Computed values

PBE predicts that SnZnO2 (space group Pm) has a calculated smallest direct gap of 1.136 eV.
LDA gives rhombohedral MgSnO3 (space group #155) a calculated smallest direct gap of 2.202 eV.
PBE0@PBE gives orthorhombic Al4PAs3 (space group #25) a calculated smallest direct gap of 2.721 eV.
mBJ predicts that monoclinic ScAlO3 (space group #8) has a calculated smallest direct gap of 5.702 eV.
PBEsol gives MgGa2GeN4 (space group Pmm2) (+1% biaxial strain in the (001) plane) a calculated smallest direct gap of 0.978 eV.
PBE gives KMgSb (space group P4/nmm) (-1.5% biaxial strain in the (110) plane) a calculated smallest direct gap of 1.329 eV.
HSE06@PBE gives tetragonal HfO2 (+1.5% biaxial strain in the (001) plane) a calculated smallest direct gap of 6.375 eV. When unstrained HfO2 (phase not stated) is measured, the smallest direct gap is 5.9 eV.
HSE06 gives trigonal LaYO3 (space group #156) a calculated smallest direct gap of 5.940 eV.
PBE predicts that monoclinic GeSi3O8 (space group #12) has a calculated smallest direct gap of 3.902 eV.
HSE06@PBE gives ZnGeO2 (space group Cmc21) a calculated smallest direct gap of 3.115 eV.
GW (G₀W₀@PBE) gives matlockite-type SrFBr (space group #129) (-3% uniaxial strain along [110]) a calculated smallest direct gap of 7.453 eV.
LDA predicts that rhombohedral Sb2SSeTe (space group #160) (+0.75% biaxial strain in the (0001) plane) has a calculated smallest direct gap of 0.518 eV.